Calculated properties

ωB97M-V/SMD//B3LYP-D4 run on HF-induced splitting of Zr(OH)3-OZr(OH)3 (ZrO2 model cluster) at its Zr–O bond with H3O⁺ as co-reactant under aqueous conditions, route starting with metal binding of the new group, in 1 M pre-associated etchant with 3 extra explicit solvent waters (remark: this method missed its lab check; includes the metal's uptake of water; the metal may hold too few waters; forms with a further bridge, which can be much lower, were left out) finished: ΔG_PC relative to isolated reactants (T = 25 °C) = -165.6 kJ mol⁻¹
HSE run on N_O near the a-SiO2/a-InGaZnO4 interface, 1.3 Å deep in the a-InGaZnO4 layer measured from interface 1, bonded to 1 Ga and 2 In (remark: one site in one model; includes a wider rearrangement of the stack; not converged with the cell's size; an unsure charge correction; this method missed its lab check) finished: effective Hubbard correlation energy U of the defect at charge +3 = -0.85 eV
G0W0@ωB97X-D3(BJ)//ωB97X-D3(BJ) run on gaseous IrCp(N2), name: (cyclopentadienyl)(dinitrogen)iridium (remark: not checked against measurements) finished: IE of occupied level 1, numbered from the top with degenerate levels merged = 6.8 eV, IE of occupied level 2, numbered from the top with degenerate levels merged = 6.9 eV, IE of occupied level 3, numbered from the top with degenerate levels merged = 7.8 eV, IE of occupied level 4, numbered from the top with degenerate levels merged = 8.4 eV, IE of occupied level 5, numbered from the top with degenerate levels merged = 8.9 eV, IE of occupied level 6, numbered from the top with degenerate levels merged = 10.0 eV
ωB97M-V//r2SCAN+rVV10 run on chlorinated monoclinic HfO2(-111), with 9.2 Cl per nm², reaction Hf(OH)4* → Hf vacancy + Hf(OH)4(g) at a top Hf atom (originally bonded to 4 O and 3 Cl), 1.31 nm² cell (remark: not checked against measurements; a state may be metastable; includes the strain of a crowded layer; may include a rearrangement of the surface) finished: energy to desorb the etch product = 4.49 eV
HSE06 ΔSCF on r2SCAN geometries run on amorphous In-Ga oxide (In:Ga = 1:1), O atom (neighbours Ga at 1.84 Å (which has 4 O), In at 2.07 Å (5 O), In at 2.24 Å (6 O)), defect-free, quenched sample 6 (remark: not checked against measurements; a learned potential made the glass) finished: O 1s core-level shift (CLS) from the mean O binding energy in the pristine film = 0.01 eV
HSE run on ordered Ga0.25Al0.75P in P-43m, no. 215, Ru on the Ga site, chemically ordered alloy, elemental reservoirs (Δμ_i = 0 for all species) (remark: a hybrid suits this metal reservoir poorly; not checked against measurements) finished: defect formation energy at mid-gap = 2.08 eV, most stable charge state with the Fermi level at midgap = 0.00 e, E_f(q = +1, E_F = E_VBM) = 1.07 eV, E_f(q = 0, E_F = E_VBM) = 2.08 eV, E_f(q = -1, E_F = E_VBM) = 3.79 eV, E_f(q = -2, E_F = E_VBM) = 5.96 eV
G0W0@ωB97X-D3(BJ)//ωB97X-D3(BJ) run on gaseous 1-C4H8, name: 1-butene (remark: not checked against measurements) finished: IE of occupied level 10, numbered from the top with degenerate levels merged = 21.2 eV, IE of occupied level 11, numbered from the top with degenerate levels merged = 23.5 eV, IE of occupied level 12, numbered from the top with degenerate levels merged = 25.5 eV
HSE06-D3//r2SCAN+rVV10 run on CF3 on hydroxylated anatase TiO2(001) with 4.7 terminal OH per nm², associative (non-dissociative) adsorption at 0.78 nm⁻² (remark: not checked against measurements; the program warned about an electronic state; a self-trapped state could be lower; the gap nearly closes, so it's sensitive to the cell and method; the real surface's reconstruction is left out; at best metastable, as a reacted form is lower in r2SCAN+rVV10; a bond of the surface opens) finished: adsorbate binding energy E_b (more negative = stronger binding) = -1.90 eV
r²SCAN run on amorphous gallium zinc oxide with an atomic Ga:Zn ratio of 5:1, O atom (bonded to 2 Ga and 1 Zn at 1.81 to 1.95 Å), non-defective cell, melt-quench realization 3 (remark: such values missed their lab check; a learned potential made the glass) finished: NQCC C_Q for ¹⁷O = 4.95 MHz, η (EFG) = 0.27
r2SCAN+rVV10 run on polar orthorhombic HfO2 (space group Pca2_1) with 6.25% of the cations replaced by Sc and 6.25% by P, fully relaxed, one Hf28Sc2P2O64 special quasirandom structure (SQS), single-domain, x_1 along the long axis and x_3 along P, with P referenced to fluorite (remark: not checked against measurements) finished: piezoelectric strain coefficient d33,f of a laterally clamped film, along c = -3.87 pm/V
harmonic transition-state theory on r2SCAN+rVV10//rev-vdW-DF2 run on Al(N(CH3)2)3* + NiCl2* → Al(N(CH3)2)3Cl* + NiCl* on the Al-terminated Ni2Al3(10-11) surface (remark: the same calculation in rev-vdW-DF2 missed its lab check on barriers) finished: base-10 logarithm of the per-site forward rate constant in s⁻¹ at 200 °C and unit coverages = -2.2, base-10 logarithm of the per-site forward rate constant in s⁻¹ at 300 °C and unit coverages = 0.2, base-10 logarithm of the per-site forward rate constant in s⁻¹ at 400 °C and unit coverages = 1.9, log10 of the reverse rate coefficient in s⁻¹ per surface site at 300 °C, for unit coverages of the reacting species = 4.1
HSE06 on r2SCAN+rVV10 geometries run on layered hexagonal (held flat) GaN with Cr on 4.17% of the cation sites, stress-free, one quasi-random Ga46Cr2N48 cell (remark: not checked against measurements) finished: total energy relative to the wurtzite structure = 447.6 meV per formula unit